Calculations on AsFeO$_6$Ti (P$\bar{3}$1c) with r²SCAN+U yield an energy above hull of 70 meV/atom and a density of 5.05 g/cm³.

With r2SCAN, we obtain for BBa$_2$Ge$_2$Ir$_2$ (C2/m) an electrons per atom (filled shells, Ge 4p) of 3.2, a band centre from the Fermi level (filled shells, Ge 4p) of -2.94 eV, an electrons per atom (filled shells, B 2p) of 2.5 and a band centre from the Fermi level (filled shells, B 2p) of -3.44 eV.